DFT results

Formula; System; Method; Effective coordination number of La; Average bond distance of La to its bonded neighbors [angstrom]; Effective coordination number of Zr; Average bond distance of Zr to its bonded neighbors [angstrom]; Effective coordination number of Hf; Average bond distance of Hf to its bonded neighbors [angstrom]
polar Pca2₁ Hf0.25Zr0.75O2 containing La on 6.25% of cation sites together with compensating O-site vacancies on 1.56% of O sites; stress-free, one quasi-random Zr23Hf7La2O63 cell; r2SCAN+rVV10; 6.6; 2.395; 6.6; 2.145; 6.6; 2.127